DFT results

## bare Cu(111), reaction [C2H3O2]* + Ru(chd)(CO)3 → [C2H3O2]Ru(chd)(CO)2* + CO (Ru(chd)(CO)3 = tricarbonyl(1,3-cyclohexadiene)ruthenium) at a full inhibitor layer of acetic acid (bound by AcOH → C2H3O2* + ½ H2; 6.7 per nm²), 1.48 nm² cell
r²SCAN+rVV10 results
remark: an unconfirmed saddle
transition-state Ru–O distance (reacting atoms): 2.82 Å
transition-state Ru–C distance (reacting atoms): 2.90 Å

## clean (100) surface of TiN, reaction Ru(EtCp)(NC4H4) → C11H12NRu* + H* (by C-H scission, on the surface's metal atoms; Ru(EtCp)(NC4H4) = (ethylcyclopentadienyl)(pyrrolyl)ruthenium), 1.16 nm² cell, gas at 10 Pa
transition-state theory on r²SCAN+rVV10 results
remark: this method missed its lab check on sticking probabilities; a lower, reacted state exists; a structure isn't fully relaxed
log10(ν / s⁻¹) of the reaction out of the adsorbed state at 250 °C: 13.4
log10 of the rate constant from the adsorbed state in s⁻¹ at 250 °C: 4.0

## bare ruthenium(0001), reaction [C4H9S]* + HfCl4 → Cl* + [C4H9S]HfCl3 at a full inhibitor layer of butanethiol (bound by BuSH → C4H9S* + ½ H2; 5.7 per nm²), less one molecule per cell,, 1.57 nm² cell, gas at 10 Pa
transition-state theory on optB88-vdW//r²SCAN+rVV10 results
remark: not checked against measurements; from a constrained structure, not a true saddle; the top may be a constrained point on the way into the layer; with estimated vibrations
log10 of the rate constant from the adsorbed state in s⁻¹ at 250 °C: 0.5

## OH-terminated amorphous SiO2 (4.1 OH nm⁻²), hydridodimethylaluminium adsorbed on a full inhibitor layer of (dimethylamino)trimethylsilane (bound by SiMe3(NMe2) + H* → SiC3H9* + C2H7N; 2.8 per nm²), 1.45 nm² cell, gas at 10 Pa
transition-state theory on ωB97M-V//r²SCAN+rVV10 results
remark: not checked against measurements; one patch of a glass that a learned potential made; the slab has a lower form; with estimated vibrations
log₁₀ of the equilibrium fractional surface coverage of the undissociated molecule at 250 °C, reactions excluded: -6.6

## bare molybdenum(110), reaction MoCl5 → MoCl4* + Cl* at a full inhibitor layer of (dimethylamino)dimethyl(3,3,3-trifluoropropyl)silane (bound by SiMe2(C2H4CF3)(NMe2) → SiC7H15NF3* + ½ H2; 2.0 per nm²), less one molecule per cell,, 1.54 nm² cell, gas at 10 Pa
transition-state theory on optB88-vdW//r²SCAN+rVV10 results
remark: not checked against measurements; an upper limit; its electronic state is in doubt; other bonds change too; with estimated vibrations
log10(r_net / s⁻¹) per site at 250 °C, competing reactions neglected: 4.1
log10(r_net / s⁻¹) per site at 400 °C, competing reactions neglected: 4.1
log10(r_net / s⁻¹) per site at 550 °C, competing reactions neglected: 4.0

## OH-terminated amorphous HfO2 (6.7 OH nm⁻²), reaction [C4H9S]* + Hf(NO3)4 → NO3* + [C4H9S]Hf(NO3)3 at a full inhibitor layer of butanethiol (bound by BuSH + OH* → C4H9S* + H2O; 3.3 per nm²), less one molecule per cell,, 1.19 nm² cell
r²SCAN+rVV10 results
remark: not checked against measurements; one patch of a glass that a learned potential made
reaction energy from the separated reactants to the separated products: 0.86 eV

## Si0.5Ge0.5(100)-(2×1):H (1 H per dimer atom), reaction Si-H* + MoO2Cl2 → Si-(MoO2Cl2·H)*, 1.22 nm² cell
HSE06-D3(BJ)//r²SCAN+rVV10 results
remark: not checked against measurements; one random arrangement of the alloy
E(adsorbed products) − E(separated reactants): -0.85 eV

## bare cubic TaN(100), distorted, reaction Hf(NMe2)4 → C8H23HfN4* + H* (by C-H scission, on the surface's metal atoms; Hf(NMe2)4 = tetrakis(dimethylamido)hafnium), 1.54 nm² cell
optB88-vdW//r²SCAN+rVV10 results
remark: r2SCAN+rVV10 missed its lab check on barriers; a structure isn't fully relaxed; its electronic state is in doubt; the ideal slab's distortion is peculiar to this cell
ΔETS (vs. separated reactants): -2.96 eV

## bare tungsten(110), reaction Hf(MeCp)2Me2 → Hf(MeCp)Me2* + MeCp* (Hf(MeCp)2Me2 = dimethylbis(methylcyclopentadienyl)hafnium) at a full inhibitor layer of acetylacetone (enol) (bound by Hacac → C5H7O2* + ½ H2; 2.7 per nm²), 1.48 nm² cell, gas at 10 Pa
transition-state theory on optB88-vdW//r²SCAN+rVV10 results
remark: not checked against measurements; from a constrained structure, not a true saddle; the inhibitors move aside, over an unknown barrier; with estimated vibrations
log10 of the rate constant from the adsorbed state in s⁻¹ at 250 °C: -59.1

## pristine W-terminated WC(0001) surface, reaction Ru(tmm)(CO)3 → Ru(tmm)(CO)2* + CO* (Ru(tmm)(CO)3 = tricarbonyl(trimethylenemethane)ruthenium), 0.88 nm² cell
optB88-vdW//r²SCAN+rVV10 results
remark: r2SCAN+rVV10 missed its lab check on barriers; a lower path may exist; the adsorbed molecule has a nearly broken bond
transition-state energy relative to the adsorbed state: 0.35 eV

## OH-terminated amorphous Al2O3 (7.2 OH nm⁻²), reaction O-[C8H11O2Si]* + MoO2Cl2 → O-MoOCl2(O[C8H11O2Si])* at a full inhibitor layer of trimethoxy(phenyl)silane (bound by SiPh(OMe)3 + H* → SiC8H11O2* + CH4O; 1.8 per nm²), 1.11 nm² cell, gas at 10 Pa
transition-state theory on ωB97M-V//r²SCAN+rVV10 results
remark: not checked against measurements; a higher saddle may lie on the way; an unconfirmed saddle; one patch of a glass that a learned potential made; the product can fall back, so it assumes a further step that takes 1 s; the slab has a lower form; with estimated vibrations
log10(r_net / s⁻¹) per site at 250 °C, competing reactions neglected: -4.8
log10(r_net / s⁻¹) per site at 400 °C, competing reactions neglected: -7.0
log10(r_net / s⁻¹) per site at 550 °C, competing reactions neglected: -8.3

## OH-terminated amorphous TiO2 (4.1 OH nm⁻²), reaction O-[C3H9Si]* + TiCl4 → O-TiCl3* + [C3H9Si]Cl at a full inhibitor layer of (dimethylamino)trimethylsilane (bound by SiMe3(NMe2) + H* → SiC3H9* + C2H7N; 3.4 per nm²), 1.46 nm² cell
r²SCAN+rVV10 results
remark: one patch of a glass that a learned potential made
net Bader charge of the reacting O atom at the TS: -1.22 e
net Bader charge of the reacting Si atom at the TS: 2.92 e
net Bader charge of the reacting Ti atom at the TS: 2.16 e
net Bader charge of the reacting Cl atom at the TS: -0.66 e

## amorphous Si3N4 with surface densities of 4.3 NH2 and 4.3 NH per nm², reaction N-H* + Ru(dmpd)2 → N-Ru(dmpd)* + Hdmpd (Ru(dmpd)2 = bis(2,4-dimethylpentadienyl)ruthenium), 1.16 nm² cell, gas at 10 Pa
transition-state theory on rev-vdW-DF2//r²SCAN+rVV10 results
remark: this method missed its lab check on sticking probabilities; an upper limit; its edge-sharing tetrahedra may be unusually reactive; one patch of a glass that a learned potential made; the slab has a lower form
log10(r_net / s⁻¹) per site at 150 °C, competing reactions neglected: -6.4
log10(r_net / s⁻¹) per site at 250 °C, competing reactions neglected: -5.6